First-principles data

Task: estimate the HSE result for Cu_i in diamond cubic Si (space group Fd-3m, No. 227) (charge 0, spin 1/2, about Td symmetry, nucleus: Si with 4 Si at 2.36 Å, 7.09 Å from the atom with the most spin, mean of 12 alike) (remark: probably depends on the cell's size; the isotropic part lacks core polarization).
Answer: ²⁹Si HFC Axx (principal value of smallest magnitude) -1.89 MHz, middle principal silicon-29 HFC value by magnitude -2.01 MHz and ²⁹Si A-tensor eigenvalue of greatest magnitude -2.59 MHz